Computed values

Crystal, Symmetry, Theory, Electron effective mass [m0]
KAgYCl5, C2/c, r²SCAN+rVV10, 0.73
potassium neptunium oxide (K3NpO4), No. 13, DFT (r2SCAN), 31.00
sodium strontium molybdenum oxide (Na2Sr2MoO6), No. 12, DFT (r2SCAN), 2.60
CrI2Br, No. 12, r²SCAN+U+rVV10, 1.90